Calculated properties

Formula	Case	Functional	Remark	Result
GeH(GeH3)F-H oxidation at the Ge-H bond (Ge cluster model, oxidant: AcOOH, solvent: water)	microsolvated by 3 additional H2O, c(etchant) = 1 mol/L, oxidation in multiple steps	PBE0-D3(BJ)/SMD//B3LYP-D4	this method missed its lab check; B3LYP-D4 and ωB97M-V disagree, so the saddle may be misplaced; ωB97M-V's barriers for Ge and SiGe are far above those from measured etch rates	ΔG‡ at 25 °C (maximum rise in G from the reactants or any prior minimum) 105.5 kJ/mol; log10 of the Eyring rate constant per bond (s⁻¹) at 25 °C and 1 M etchant -5.7
In/Nb co-substituted Pca2₁ HfO2 (In on 3.12% of cation sites, Nb on 3.12% of cation sites)	stress-free, single Hf30InNbO64 special quasirandom structure, collective polarization reversal through the Pbcm intermediate with oxygen crossing the cation planes	DFT-PBEsol	the same calculation in r2SCAN+rVV10 missed its lab check; real films switch at far lower fields	theoretical intrinsic coercivity from the steepest slope of the polarization-reversal path, forward 19.3 MV/cm; intrinsic switching field from the maximum slope of the energy path, backward 20.5 MV/cm
aqueous conversion of [Fe(C2H4NO2)(H2O)4]²⁺ (octahedral, sextet, ligand bound by 1 O on N and 1 carbonyl O, protonated at amide N) to [Fe(C2H4NO2)(H2O)5]²⁺ (pentagonal bipyramidal, sextet, ligand bound by 1 O on N and 1 carbonyl O, protonated at amide N)	balanced by liquid water; ligand, in any protonation state: acetohydroxamate	LC-ωPBE-D3(BJ)/SMD//B3LYP-D4 with no outer waters	not checked against measurements	ΔG°(25 °C) 31.1 kJ/mol
isolated Re atom on unsupported graphene with a carbon divacancy	-	RPBE on r2SCAN+rVV10 geometries	not checked against measurements; leaving the opening costs more	through-sheet diffusion barrier from where the atom lands 1.74 eV
gas-phase reaction MgCl(OEt) → MgCl + OEt	-	PBE0-D3(BJ)	-	Mg-L bond length in the reactant (L = leaving ligand, bound through O) 1.751 Å; Wiberg-Mayer bond order to the leaving group (total) 0.31; relaxed bond stiffness (inverse compliance) of the bond being cleaved 367 N/m; net Bader charge on the leaving group in the reactant -0.88 e; electronic dissociation energy to unrelaxed fragments 379 kJ/mol
*C2H4 → *CH2CH + *H on CH*-precovered Rh(111), 4.0 CH* nm⁻²	A = 1.01 nm²	r2SCAN+rVV10//rev-vdW-DF2	not checked against measurements; the slab's lower magnetic state isn't used	ΔE of reaction with adsorbates at infinite separation -0.14 eV
Si0.5Ge0.5(100)-(2×1), with one F on each dimer atom	etch step (*Ge)(*Si)SiF2 + F(g) → (*Si)SiF3 + *Ge• (F• breaking the Si-Ge back bond, from the Si side; once the site has reacted with 1 F2), Si site, starting bond distances to F/F/Si/Ge = 1.59/1.59/2.34/2.38 Å, 1.22 nm² cell	r2SCAN+rVV10	its electronic state is in doubt; one random arrangement of the alloy	zero-point vibrational energy correction to the reaction energy, separated reactants to product 0.07 eV
bare W(110)	(cyclopentadienyl)tris(dimethylamido)hafnium adsorbed on a full inhibitor layer of HCOOH (bound by HCOOH → CHO2* + ½ H2; 7.4 per nm²), 1.48 nm² cell	transition-state theory on r2SCAN+rVV10	not checked against measurements; with estimated vibrations	150 °C rate constant for desorption as the intact molecule, as log10(k/s⁻¹) 11.9
polar orthorhombic (Pca21) HfO2 with Gd on 6.25% of the cation sites and compensating vacancies on 1.56% of the O sites	stress-free, one quasi-random Hf30Gd2O63 cell, uniform polarization reversal with oxygen crossing the cation planes, through Pbcm	r2SCAN+rVV10	not checked against measurements	ferroelectric switching barrier 159.9 meV per formula unit; ΔE(reversed − initial), same dopant site occupancy 3.8 meV per formula unit; half of the polarisation reversal 2P_s along the c-axis 66.9 μC/cm²
an N vacancy near the interface of Al2O3 on GaN(0001)	0.9 Å into the GaN from interface 2, the N face, (000-1), of GaN against Al2O3, at a site bonded to 1 Al + 3 Ga	DFT-r2SCAN	one site in one model; not converged with the cell's size; the same calculation in HSE06 missed its lab check	effective correlation energy U for defect charge q = +2 -0.04 eV
Ga-doped monoclinic Hf0.5Zr0.5O2 (P21/c) with Ga on 6.25% of cation sites and charge-compensating vacancies on 1.56% of O sites	+3% biaxial strain relative to the polar phase's (111) plane, lowest-energy orientation for this phase, one Hf15Zr15Ga2O63 SQS cell	HSE06 on r2SCAN+rVV10 geometries	not checked against measurements	calculated band gap (counting any defect levels) 5.40 eV
gaseous YI	name: yttrium monoiodide	ωB97M-V without VV10//ωB97X-D3(BJ)	not checked against measurements	isotropic static electronic polarizability 22.4 Å³